{"formula": "Cl interstitial near the amorphous HfO2/amorphous InGaZn4O7 interface", "case": "3.2 Å into the amorphous InGaZn4O7 from interface 2, bonded to 3 Hf + 1 In + 1 Zn at charge +3, bonded to 2 Zn at charge -1", "xc": "HISS", "remark": "one site in one model; shallow levels aren't counted; includes a wider rearrangement of the stack; its depth differs with its charge", "stable charge state q at E_F = E_V (amorphous InGaZn4O7) [e]": 3, "charge state of lowest formation energy at the conduction band minimum of amorphous InGaZn4O7 [e]": -1}